We ran GW (G0W0 from PBEsol) on AlB3N4 (P-43m) (+4.5% strain along [111], no Poisson relaxation) and found that its calculated band gap is 4.95 eV.
When PtCu5Al2 intermetallic (R-3m) is calculated with DFT (PBE), the lattice constant a is 4.189 Å, the lattice constant c is 20.55 Å, the density is 9.037 g/cm³ and the mean distance to the nearest neighbour is 2.504 Å.
We ran PBE+D3(BJ) on Mo2SSe3 (P-6m2) (remark: without LO-TO splitting) and found that its top optical phonon is 433 cm⁻¹.
We ran r2SCAN+D3(BJ) on Zr2As3PS12 (Pm) (+0.75% shear strain between [001] and [010]) (remark: without LO-TO splitting) and found that its top optical phonon is 631 cm⁻¹.